Calculated properties

crystal  case  theory  remark  segregation energy from a substitutional site in bulk Mo (negative if bound) (most stable site) [eV]
bcc Mo symmetric tilt Σ9 (114)/[1-10] GB with Rh solute  one solute per 0.84 nm² of boundary area  GGA-PBEsol  the same calculation in r2SCAN missed its lab check  -1.27